Computed values

With r2SCAN, we obtain for Sc6Ni5Sn (Cmmm) a spectral reflectance R(λ) at 450 nm of 43 %, a spectral reflectance R(λ) at 550 nm of 38 %, a spectral reflectance R(λ) at 633 nm of 36 % and a spectral reflectance R(λ) at 650 nm of 35 %.
Calculations on PtAg2Au6 (C2/m) with r2SCAN yield a spectral reflectance R(λ) at 450 nm of 52 %, a spectral reflectance R(λ) at 550 nm of 62 %, a spectral reflectance R(λ) at 633 nm of 69 % and a spectral reflectance R(λ) at 650 nm of 70 %.
With r2SCAN, we obtain for UPS (P4/nmm) a spectral reflectance R(λ) at 450 nm of 30 %, a spectral reflectance R(λ) at 550 nm of 32 %, a spectral reflectance R(λ) at 633 nm of 44 % and a spectral reflectance R(λ) at 650 nm of 46 %.
Calculations on Am (P63/mmc) with r2SCAN yield a spectral reflectance R(λ) at 450 nm of 55 %, a spectral reflectance R(λ) at 550 nm of 55 %, a spectral reflectance R(λ) at 633 nm of 54 % and a spectral reflectance R(λ) at 650 nm of 53 %.
With r2SCAN, we obtain for Zr6As2S (C2/m) a spectral reflectance R(λ) at 450 nm of 49 %, a spectral reflectance R(λ) at 550 nm of 52 %, a spectral reflectance R(λ) at 633 nm of 52 % and a spectral reflectance R(λ) at 650 nm of 52 %.
Calculations on YRhIr2B (P4/mmm) with r2SCAN yield a spectral reflectance R(λ) at 450 nm of 54 %, a spectral reflectance R(λ) at 550 nm of 50 %, a spectral reflectance R(λ) at 633 nm of 52 % and a spectral reflectance R(λ) at 650 nm of 52 %.
Calculations on MgTiCoPt (F-43m) with r2SCAN yield a spectral reflectance R(λ) at 450 nm of 57 %, a spectral reflectance R(λ) at 550 nm of 58 %, a spectral reflectance R(λ) at 633 nm of 54 % and a spectral reflectance R(λ) at 650 nm of 54 %.
With r2SCAN, we obtain for Ba2Ag4GaSn3 (P-4m2) a spectral reflectance R(λ) at 450 nm of 38 %, a spectral reflectance R(λ) at 550 nm of 51 %, a spectral reflectance R(λ) at 633 nm of 60 % and a spectral reflectance R(λ) at 650 nm of 61 %.
With r2SCAN, we obtain for Ba4LaTa3O12 (Im-3m) a spectral reflectance R(λ) at 450 nm of 9 %, a spectral reflectance R(λ) at 550 nm of 4 %, a spectral reflectance R(λ) at 633 nm of 2 % and a spectral reflectance R(λ) at 650 nm of 4 %.
Calculations on LaRhPO (P4/nmm) with r2SCAN yield a spectral reflectance R(λ) at 450 nm of 34 %, a spectral reflectance R(λ) at 550 nm of 39 %, a spectral reflectance R(λ) at 633 nm of 32 % and a spectral reflectance R(λ) at 650 nm of 31 %.
Calculations on Hf2AuZn (P4/mmm) with r2SCAN yield a spectral reflectance R(λ) at 450 nm of 41 %, a spectral reflectance R(λ) at 550 nm of 45 %, a spectral reflectance R(λ) at 633 nm of 51 % and a spectral reflectance R(λ) at 650 nm of 52 %.
With r2SCAN, we obtain for Mg2Pt4Si3 (Cmce) a spectral reflectance R(λ) at 450 nm of 44 %, a spectral reflectance R(λ) at 550 nm of 53 %, a spectral reflectance R(λ) at 633 nm of 61 % and a spectral reflectance R(λ) at 650 nm of 61 %.
With r2SCAN, we obtain for V2MoB2 (P4/mbm) a spectral reflectance R(λ) at 450 nm of 55 %, a spectral reflectance R(λ) at 550 nm of 55 %, a spectral reflectance R(λ) at 633 nm of 53 % and a spectral reflectance R(λ) at 650 nm of 53 %.
Calculations on Ca2Ag3ZnGa4 (P-4m2) with r2SCAN yield a spectral reflectance R(λ) at 450 nm of 55 %, a spectral reflectance R(λ) at 550 nm of 71 %, a spectral reflectance R(λ) at 633 nm of 71 % and a spectral reflectance R(λ) at 650 nm of 73 %.
With r2SCAN, we obtain for BaAg4As3 (P4/mmm) a spectral reflectance R(λ) at 450 nm of 38 %, a spectral reflectance R(λ) at 550 nm of 33 %, a spectral reflectance R(λ) at 633 nm of 32 % and a spectral reflectance R(λ) at 650 nm of 31 %.
With r2SCAN, we obtain for Y2IrGa3 (Cm) a spectral reflectance R(λ) at 450 nm of 47 %, a spectral reflectance R(λ) at 550 nm of 51 %, a spectral reflectance R(λ) at 633 nm of 54 % and a spectral reflectance R(λ) at 650 nm of 54 %.
Calculations on MgIn4Sn (P-6m2) with r2SCAN yield a spectral reflectance R(λ) at 450 nm of 91 %, a spectral reflectance R(λ) at 550 nm of 91 %, a spectral reflectance R(λ) at 633 nm of 90 % and a spectral reflectance R(λ) at 650 nm of 90 %.
Calculations on CaGaN (P4/nmm) with r2SCAN yield a spectral reflectance R(λ) at 450 nm of 24 %, a spectral reflectance R(λ) at 550 nm of 29 %, a spectral reflectance R(λ) at 633 nm of 49 % and a spectral reflectance R(λ) at 650 nm of 52 %.
With r2SCAN, we obtain for Ti4AgAu (P4/mmm) a spectral reflectance R(λ) at 450 nm of 59 %, a spectral reflectance R(λ) at 550 nm of 60 %, a spectral reflectance R(λ) at 633 nm of 59 % and a spectral reflectance R(λ) at 650 nm of 59 %.
With r2SCAN, we obtain for NiCu4 (R-3m) a spectral reflectance R(λ) at 450 nm of 59 %, a spectral reflectance R(λ) at 550 nm of 65 %, a spectral reflectance R(λ) at 633 nm of 69 % and a spectral reflectance R(λ) at 650 nm of 70 %.
Calculations on Sc4GeSeS2 (P2/m) with r2SCAN yield a spectral reflectance R(λ) at 450 nm of 33 %, a spectral reflectance R(λ) at 550 nm of 38 %, a spectral reflectance R(λ) at 633 nm of 35 % and a spectral reflectance R(λ) at 650 nm of 34 %.
With r2SCAN, we obtain for Rh2In2Sn (P4/mbm) a spectral reflectance R(λ) at 450 nm of 46 %, a spectral reflectance R(λ) at 550 nm of 51 %, a spectral reflectance R(λ) at 633 nm of 55 % and a spectral reflectance R(λ) at 650 nm of 55 %.
With r2SCAN, we obtain for LaSn5 (Immm) a spectral reflectance R(λ) at 450 nm of 69 %, a spectral reflectance R(λ) at 550 nm of 67 %, a spectral reflectance R(λ) at 633 nm of 71 % and a spectral reflectance R(λ) at 650 nm of 71 %.
Calculations on AgAu7Ga2Sn2 (I4/mmm) with r2SCAN yield a spectral reflectance R(λ) at 450 nm of 73 %, a spectral reflectance R(λ) at 550 nm of 79 %, a spectral reflectance R(λ) at 633 nm of 79 % and a spectral reflectance R(λ) at 650 nm of 79 %.